Calculated properties

Q: What does HSE06 give for Ga on Sn's site next to interstitial H in rutile SnO2 (P42/mnm) (charge +1, spin 1/2, about C1 symmetry, nucleus: Sn with 6 O at 2.03 to 2.22 Å, 4.9 Å from the atom with the most spin) (remark: the isotropic part lacks core polarization)?
A: The smallest-magnitude principal value of the ¹¹⁹Sn hyperfine tensor is 11.5 MHz, the ¹¹⁹Sn hyperfine A-tensor eigenvalue with the second-largest absolute value is 13.3 MHz and the A(¹¹⁹Sn) principal value (largest in magnitude) is 13.4 MHz.